At the rVV10 level, an isolated sheet of FGT (Fe3GeTe2) [P63/mmc, #194] (1L) shows a net magnetic moment of 1.06 μB per atom.
According to DFT-PBEsol, a (001) film of Fe5Co6Al (about 12 Å thick ({110} on the underlying cubic axes), with Ni for the outermost Co) has a net magnetic moment of 1.78 μB per atom.
At the SOGGA level, a FeCo2(001) slab [C2/m, #12] (11.9 Å slab) shows a net magnetic moment of 2.05 μB per atom.
According to TM, a CoNi4(110) slab [I4/m, #87] (7.8 Å slab) has a net magnetic moment of 0.92 μB per atom.
At the HISS level, the (10-11) surface of hexagonal Gd2O2S [P-3m1] (11.8 Å film) shows a net magnetic moment of 2.80 μB per atom.
According to DFT-HSE06, a RhNi3(111) slab [Pm-3m, #221] (6.2 Å slab) (remark: doubtful) has a net magnetic moment of 1.03 μB per atom.
According to DFT-PBEsol, a (001)-oriented slab of DyTiGe (~8 Å thick, outermost Dy replaced by Er) has a net magnetic moment of 0.90 μB per atom.
According to DFT-PBEsol, the (10-10) face of iron tetraboride (FeB4) [P63/mmc, #194] (4.9 Å slab) has a net magnetic moment of 0.06 μB per atom.
According to DFT-r2SCAN, the (11-20) surface of RhCo2Ni [P3m1] (7.7 Å film) has a net magnetic moment of 1.32 μB per atom.
At the HISS level, a Rb2NaMnH6(11-20) slab [P-3m1, #164] (8.9 Å slab) shows a net magnetic moment of 0.20 μB per atom.
At the DFT-HSE06 level, a MnFe2Ni3(110) slab [Amm2, #38] (7.4 Å slab) shows a net magnetic moment of 2.07 μB per atom.
According to vdW-DF-C09, MgFe3C [Pm-3m] has a net magnetic moment of 0.81 μB per atom.